Calculations on the marcasite-type RuTe2 (100) surface (5.3 Å film) with PBEsol (remark: doubtful: it includes the strain energy of another functional's geometry) yield a surface formation energy of 1.6 J m⁻².